First-principles data

## NiCuS2 (space group P3m1, No. 156), Zn incorporated on the Ni sublattice (ZnNi) (site 3 of 3), 1 in every 9 substituted
DFT (PBE) results
remark: doubtful: it includes the strain energy of another functional's geometry
substitution energy: -0.37 eV